formula; case; theory; remark; ¹¹⁵In nuclear quadrupole coupling constant (C_Q) [MHz]; asymmetry parameter η of the electric field gradient tensor
a-InZnO (In:Zn = 2:1); "In atom (bonded to 6 O; to 5 O without the defect; 2.79 Å from the defect) at interstitial H (charge +1; as a hydroxyl; nearest metals Zn at 2.4 Å, In at 2.8 Å, In at 2.8 Å, In at 2.9 Å and In at 3.2 Å)"; r2SCAN; "such values missed their lab check, which had only other elements; a learned potential made the glass"; 199; 0.86